crystal	symmetry	functional	computed band gap [eV]
copper iridium oxide (Cu₃Ir₄O₁₂)	Im-3, cubic	r2SCAN	0.0
wurtz-stannite Ag₂CdSnS₄	-	HSE06	1.4
InGaSeS2	Cmc21	HSE06	2.6
Sn₂Sb₂Te₅	P-3m1, trigonal	HSE06	0.7